* chalcopyrite copper aluminum selenide, +2% (100) biaxial strain, out-of-plane dimension fixed: SCAN+rVV10 theoretical bandgap energy 1.21 eV; vs measured: unstrained CuAlSe2 (chalcopyrite, I-42d): band gap 2.67 eV
* Mn₃Ir [Pm-3m]: WC density of states within about 0.2 eV of the Fermi energy 1.668 states/eV per atom, average Fermi velocity 2.367 10⁵ m/s, spin polarization near the Fermi level -8.27 %, largest atomic spin magnetic moment 3.521 Bohr magnetons; vs measured: ordered moment 2.6 μB (L12 (AuCu3 type), for Mn)
* Na₂MgSnSe₄ [I-4]: MACE-MPA-0 (machine-learned potential) (remark: doubtful: it relaxed to a cell whose proportions differ from the given one's by over 8%) compression modulus 25 GPa
* Nb₄Rh₄SbP₃ [P-43m]: PBEsol ΔHf -0.41 eV per atom
* Sr₂Zn₃HgAl₄ [Amm2]: PET-OMAD-S (machine-learned potential) Voigt–Reuss–Hill shear modulus 33.14 GPa, E_VRH 83.52 GPa, highest Gamma-point phonon wavenumber of the calculated cell 262.7 1/cm, mixing energy relative to SrZn₂Al₂ and SrHg₂Al₂ in the I4/mmm structure -1.993 meV atom⁻¹, Poisson's ratio (Hill) 0.260, longitudinal wave velocity of the polycrystalline aggregate 4.321 km s⁻¹
* PbSi2Ge3 [P3m1]: MS-B86bl density of states within about 0.4 eV of the Fermi energy 0.206 states/eV per atom
* Hf3NbCN3 [P4/mmm]: MACE-MPA-0 (machine-learned potential) lowest zone-center optical phonon frequency (negative if imaginary) 83.52 1/cm
* Mg₅ZnO₆ [P4/mmm], (001)-plane biaxial strain: +1%: PET-MAD-S 1.6 (machine-learned potential) lattice thermal conductivity (κxx + κyy + κzz)/3 at 300 K 17.21 W/mK, 300 K lattice thermal conductivity (LTC) transverse to the c axis 19.17 W/mK, lattice thermal conductivity parallel to c (300 K) 13.30 W/mK, isotopically pure lattice thermal conductivity κ_pure at 300 K, averaged over x, y and z 18.00 W/mK